Computed values

Cr3NiRh4 [I4/mmm] by DFT (r2SCAN) -> intraband plasma frequency 3.89 eV, r.m.s. Fermi speed 2.63 ×10⁵ m/s, resistivity–mean free path product (ρλ) 9.49 ×10⁻¹⁶ Ω m², smallest intraband plasma frequency 2.25 eV, maximum plasma frequency 4.49 eV, resistivity scaling figure of merit ρλ for the best axis 7.19 ×10⁻¹⁶ Ω m²
V3CrMn [Cmcm] by DFT (r2SCAN) -> intraband plasma frequency 5.10 eV, r.m.s. Fermi speed 4.58 ×10⁵ m/s, resistivity–mean free path product (ρλ) 9.57 ×10⁻¹⁶ Ω m², smallest intraband plasma frequency 3.80 eV, maximum plasma frequency 5.81 eV, resistivity scaling figure of merit ρλ for the best axis 7.61 ×10⁻¹⁶ Ω m²
V6GaAl5 [Immm] by DFT (r2SCAN) -> intraband plasma frequency 3.00 eV, r.m.s. Fermi speed 3.76 ×10⁵ m/s, resistivity–mean free path product (ρλ) 21.9 ×10⁻¹⁶ Ω m², smallest intraband plasma frequency 2.46 eV, maximum plasma frequency 3.60 eV, resistivity scaling figure of merit ρλ for the best axis 15.9 ×10⁻¹⁶ Ω m²
BaNi2Ga2 [Fddd] by DFT (r2SCAN) -> intraband plasma frequency 3.43 eV, r.m.s. Fermi speed 3.93 ×10⁵ m/s, resistivity–mean free path product (ρλ) 17.9 ×10⁻¹⁶ Ω m², smallest intraband plasma frequency 3.36 eV, maximum plasma frequency 3.47 eV, resistivity scaling figure of merit ρλ for the best axis 17.2 ×10⁻¹⁶ Ω m²